Simulation summary

* Ca2SnSe3 (P-3m1): r²SCAN+rVV10 root-mean-square displacement of Ca along one axis at 0 K 0.052 Å, root-mean-square displacement of Sn along one axis at 0 K 0.047 Å, root-mean-square displacement of Se along one axis at 0 K 0.044 Å
* LaSb5O12 (R-3m): r2SCAN root-mean-square displacement of La along one axis at 0 K 0.034 Å, root-mean-square displacement of Sb along one axis at 0 K 0.031 Å, root-mean-square displacement of O along one axis at 0 K 0.057 Å